First-principles data

[r²SCAN+rVV10] Cu(OH)Br (P4_12_12): largest site-resolved magnetic moment = 0.61 μB, spontaneous magnetization = 0.00 T, min(E_non-FM) − E_FM = -6 meV per magnetic atom
[r²SCAN] MoIrAl3 (I4mm) (remark: the magnetic order is undecided): largest site-resolved magnetic moment = 1.05 μB, spontaneous magnetization = 0.24 T, absolute spin polarisation at the Fermi level = 37 %, min(E_non-FM) − E_FM = 1 meV per magnetic atom
[r²SCAN+U+rVV10] Co8TeO10 (I-4m2): largest site-resolved magnetic moment = 2.48 μB, spontaneous magnetization = 0.00 T, min(E_non-FM) − E_FM = -96 meV per magnetic atom
[r²SCAN+rVV10] BiFeMoSbO7 (Cc): largest site-resolved magnetic moment = 3.80 μB, spontaneous magnetization = 0.00 T, min(E_non-FM) − E_FM = -53 meV per magnetic atom
[r²SCAN] MnGa (Pmma): largest site-resolved magnetic moment = 3.52 μB, spontaneous magnetization = 0.00 T, absolute spin polarisation at the Fermi level = 0.00 %, min(E_non-FM) − E_FM = -59.6 meV per magnetic atom; vs observed: MnGa (L1_0, P4/mmm): saturation magnetisation 0.78 T
[r²SCAN] Mn2GeO4 (Pnma): largest site-resolved magnetic moment = 4.21 μB, spontaneous magnetization = 0.00 T, min(E_non-FM) − E_FM = -37 meV per magnetic atom
[r²SCAN+U] NiSi2O5 (P1): largest site-resolved magnetic moment = 1.68 μB, spontaneous magnetization = 0.00 T, min(E_non-FM) − E_FM = -71 meV per magnetic atom
[r²SCAN+U] AgCuFeCrO4 (Pmc2_1): largest site-resolved magnetic moment = 3.98 μB, spontaneous magnetization = 0.00 T, min(E_non-FM) − E_FM = -22 meV per magnetic atom